Simulation summary

| crystal | system | method | remark | result |
|---|---|---|---|---|
| amorphous Si3N4 with 4.3×10¹⁴ cm⁻² NH2 and 4.3×10¹⁴ cm⁻² NH | reaction [CHO2]* + Ru(EtCp)2 → EtCp* + [CHO2]Ru(EtCp) (Ru(EtCp)2 = bis(ethylcyclopentadienyl)ruthenium) at a full inhibitor layer of HCOOH (bound by HCOOH + NH2* → CHO2* + NH3; 4.3 per nm²), cell footprint 1.16 nm², gas pressure set to 10 Pa | transition-state theory on r²SCAN+rVV10 | not checked against measurements; a higher saddle may lie on the way; from a constrained structure, not a true saddle; its edge-sharing tetrahedra may be unusually reactive; one patch of a glass that a learned potential made; the slab has a lower form; with estimated vibrations | log₁₀ of the net reaction rate per surface site (s⁻¹) at 150 °C, side reactions ignored -39.4; log₁₀ of the net reaction rate per surface site (s⁻¹) at 250 °C, side reactions ignored -32.2; log₁₀ of the net reaction rate per surface site (s⁻¹) at 350 °C, side reactions ignored -27.2 |
| amorphous InGaZnO4 cooled from the melt at 3 K/ps | O atom (bonded to 2 In and 1 Zn; 3.35 Å from the defect) at an O vacancy (charge +2; the missing O was bonded to 1 In, 1 Ga and 2 Zn; nearest metals Zn at 2.2 Å, In at 2.5 Å, Ga at 2.7 Å, Zn at 3.0 Å and In at 3.5 Å) | r2SCAN | not checked against measurements; a learned potential made the glass; includes a lasting rearrangement of the glass; without the cell's charged background, about 0.2 eV higher per unit of positive charge; with the core hole its sign may differ | O 1s binding energy shift without final-state effects, relative to the O average in the defect-free film 0.14 eV; O 1s binding energy shift in the initial-state approximation, relative to the same atom without the defect 0.58 eV |
| AlN(10-10) surface with each top-layer Al capped by one NH2 and each top-layer N by one H | band of the antisymmetric Si-C stretch of CH3 bonded to Si (mixed with the rock of CH3 bonded to Si; one mode per cell) at the reacting site after the step N-H* + SiMe3(NMe2) → N-SiMe3* + HNMe2, lateral cell size 0.9 nm² | PBEsol | not checked against measurements; the product may have lower forms; rough, from few k-points | sum of the two in-plane components of the infrared intensity per cell 0.3 km/mol |
| GaN (wurtzite), Lu content 8.33% of cation sites | biaxially strained (+2%) (0001) film, single Ga44Lu4N48 SQS, coherent polarization reversal through the layered hexagonal phase | LDA | not checked against measurements | polarisation switching barrier 414.3 meV per formula unit; energy of the switched state relative to the initial state, with the dopant sites unchanged 0.0 meV per formula unit; spontaneous polarisation along c, taken as half the switched charge 122.8 μC/cm² |
| H penetration into NiSi(111) (Ni/Si termination) | axes b < a < c, 1.3 H atoms/nm², from its most stable site on the surface to that up to 2.15 Å deep | RPBE on rescaled rev-vdW-DF2 geometries | not checked against measurements; a lower route may have been missed | overall activation barrier E_a (not ZPE-corrected) 1.32 eV |
| initially bare TiN(100), after replacing 8.4 N per nm² by 3 F each | reaction N(surface) + 3 HF(g) → 3 F(surface) + NH3(g), lateral cell area of 0.71 nm² | r²SCAN+rVV10 | not checked against measurements; a rebuilt layer, which a real surface needn't reach | average reaction energy from zero to this coverage -3.41 eV; mean reaction energy between 5.6 nm⁻² and this coverage -2.55 eV |
| OH-terminated amorphous Al2O3 (7.2 OH nm⁻²) | F atom (bonded to C) of intact adsorbed CH2F2, areal coverage of 0.90 per square nanometer | PBEsol ΔSCF on r²SCAN+rVV10 geometries | not checked against measurements; one small patch, and a learned potential made the glass; the surface is metastable, as it has a lower form | F 1s CLS vs. C-bonded F in gas-phase CH2F2 -0.19 eV |
| bare NiAl(110) | C atom (bonded to 3 H and C) of intact adsorbed BuSH, coverage 1.08 per nm² | r²SCAN ΔSCF on r²SCAN+rVV10 geometries | not checked against measurements; the hole is probably overscreened in this small cell | core-level C 1s binding-energy shift (relative to C bonded to 3 H and C in gaseous BuSH, after adding the adsorbate-free surface's work function) -0.86 eV; final-state (screening) part of the C 1s shift (relative to C bonded to 3 H and C in gaseous BuSH, after adding the adsorbate-free surface's work function) -1.53 eV |
| amorphous SiO2 with 4.1 OH per nm² | C atom (in C2H5S; bonded to 3 H and C) of the adsorbed product of the step OH* + EtSH → SEt* + H2O, coverage 0.69 per nm² | r²SCAN on r²SCAN+rVV10 geometries | one small patch, and a learned potential made the glass; the surface is metastable, as it has a lower form; the product may have lower forms | ground-state Bader charge of C 0.04 e; net Bader charge of the core-ionized carbon atom, core-hole charge included -1.10 e; increase in the adsorbate's Bader electron population with the core hole (an overestimate of the charge transfer) 0.09 |
| *BH3 + *I → *BH2 + *HI on Mo(321) | - | harmonic transition-state theory on optB88-vdW//rev-vdW-DF2 | the same calculation in rev-vdW-DF2 missed its lab check on barriers | log10 of the site-normalized forward rate constant in s⁻¹ at unit coverages, 200 °C -12.9; log10 of the site-normalized forward rate constant in s⁻¹ at unit coverages, 300 °C -8.2; log10 of the site-normalized forward rate constant in s⁻¹ at unit coverages, 400 °C -4.9; log10 of the reverse rate coefficient in s⁻¹ per surface site at 300 °C, for unit coverages of the reacting species 7.0 |
| dissociative electron attachment to gas-phase Pt(OH) giving OH⁻ and Pt | - | CCSD(T)//ωB97X-D3(BJ) | not checked against measurements; a ground state's spin is unsure | thermochemical onset at 0 K 1.29 eV |
| amorphous In-Ga-Zn oxide (In:Ga:Zn = 5:1:6) | O atom (bonded to 2 In and 2 Zn; 3.73 Å from the defect) at an O vacancy (charge +2; the missing O was bonded to 1 In and 3 Zn; nearest metals Zn at 1.8 Å, Zn at 2.4 Å, Zn at 2.5 Å, Zn at 2.9 Å and In at 3.2 Å) | r2SCAN | not checked against measurements; a learned potential made the glass; without the cell's charged background, about 0.2 eV higher per unit of positive charge; with the core hole its sign may differ | O 1s binding energy shift without final-state effects, relative to the O average in the defect-free film -0.21 eV; O 1s binding energy shift in the initial-state approximation, relative to the same atom without the defect -0.17 eV |
| dissociation of adsorbed SiO into adsorbed O and adsorbed Si on the Si-terminated Mo3Si(110) surface | - | RPBE//rev-vdW-DF2 | not checked against measurements | ΔE of reaction with adsorbates at infinite separation 0.25 eV |
| CH2NC(CH3)NC on Co/Si-terminated CoSi(100) | - | rev-vdW-DF2 | - | total net Bader charge summed over the adsorbate atoms -0.88 e; adsorbate-induced work function change, one adsorbate per 1.17 nm² -0.73 eV; maximum harmonic vibrational wavenumber of the adsorbate 3059 1/cm |
| F⁻-induced Ge-Si bond rupture with NH4⁺ present in the GeH2(SiH3)-SiH3 cluster model of SiGe in aqueous media | 3 more waters included explicitly, 1 mol dm⁻³ etchant with its components already associated, proceeds directly with no adduct | r²SCAN-D4/SMD//B3LYP-D4 | this method missed its lab check; the change with temperature is unreliable; ωB97M-V's barriers for Ge and SiGe are far above those from measured etch rates | log10(k_Eyring/s⁻¹) per bond at 80 °C with 1 mol/L pre-associated etchant -14.5 |
| atomic C adsorbed on Ir(111) precovered with 3.9 O per nm² | 1.03 nm² cell | rev-vdW-DF2 | this method missed its lab check on clean surfaces | formation energy referenced to gas-phase CH4 and H2 1.72 eV; shift in adsorption energy vs. the clean surface (positive if weaker) 0.34 eV |